Simulation summary

With rev-vdW-DF2//r2SCAN+rVV10, we obtain for the etch step (*Ge)3GeCl + Cl2(g) → (*Ge)2GeCl2 + *GeCl (Cl2 breaking the Ge-Ge back bond) on Ge(111), with one Cl on each top Ge atom (1.25 nm² cell) (remark: not checked against measurements; a ligand bridges two atoms, which the equation doesn't show; other bonds change too) a reaction energy (from the separated reactants to the product) of 0.73 eV.
With r2SCAN+rVV10, we obtain for the reaction HfCl4 → HfCl3* + Cl* at a full inhibitor layer of aniline (bound by aniline → C6H6N* + H*; 1.4 per nm²) on a-SiO2 in the dried state (surface concentration of free OH: 1.4/nm²) with Si sites that are strained and exposed (1.45 nm² surface unit cell) (remark: not checked against measurements; one patch of a glass that a learned potential made; the slab has a lower form) a reaction energy (from the separated reactants to the adsorbed products) of -0.55 eV.
Calculations on the reaction Ti(CH3CH(CH3)O)3(NH2)* + H* → Ti(CH3CH(CH3)O)2(NH2)* + CH3CH(CH3)OH* on N/Ti-terminated TiN(100) with optB88-vdW//rev-vdW-DF2 (remark: this method puts whole depositions too far uphill) yield a reaction energy (each species adsorbed separately) of 1.79 eV.
With rev-vdW-DF2//r2SCAN+rVV10, we obtain for the ligand transfer F* + HCOOH → HCOO* + HF, which hands HCOO to a top Ga atom (originally bonded to 3 F and 2 O) on fluorinated β-phase Ga2O3(010) with 11.6 F per square nanometre (surface unit cell of 1.37 nm²) (remark: not checked against measurements; the product has a lower form; the surface is metastable, as it has a lower form) a reaction energy (from the separated reactants to the separated products) of -0.53 eV and a desorption energy of the gaseous product of 0.80 eV.
With RPBE//rev-vdW-DF2, we obtain for RhCl(PF3)2* + AlH3* → Rh(PF3)2* + AlH3Cl* on Rh(111) (remark: this method puts whole depositions too far uphill) a reaction energy (each species adsorbed separately) of -1.19 eV.
Calculations on the surface reaction Ta(CH3)2(NH2)Cl2(ads) + H(ads) → Ta(CH3)(NH2)Cl2(ads) + CH4(ads) on N-terminated ε-TaN(10-11) with RPBE//rev-vdW-DF2 (remark: this method puts whole depositions too far uphill) yield a reaction energy (each species adsorbed separately) of -0.16 eV.
With rev-vdW-DF2//r2SCAN+rVV10, we obtain for the etch step (*Si)Si(OH)3 + OH(g) → *Si• + Si(OH)4(g) (OH• breaking the last Si-Si back bond; once the site has reacted with 2 H2O) on Si(111) covered by 1 ML H (one per top Si atom) (surface unit cell of 1.15 nm²) (remark: not checked against measurements; its electronic state is in doubt) a reaction energy (from the separated reactants to the adsorbed products, before desorption) of -3.97 eV and a desorption energy of the gaseous product of 0.41 eV.
Calculations on the etch step *CoCl2 + *Cl → CoCl3(g) (the Co is an adatom, and takes Cl from the terrace) on Co(0001) bearing 7.1 terrace Cl per nm² (surface unit cell of 0.84 nm²) with RPBE//r2SCAN+rVV10 (remark: not checked against measurements) yield a reaction energy (to the adsorbed products, before desorption) of -0.03 eV and a reaction energy (to the adsorbed product in its lowest form found) of -0.67 eV.